First-principles data

[DFT (r2SCAN)] Cs2Pb(NO3)2Cl2 (I41/amd): bulk modulus = 24 GPa
[r2SCAN+rVV10] C13H20O2 (Cc, #9): ΔEf = -0.2 eV per atom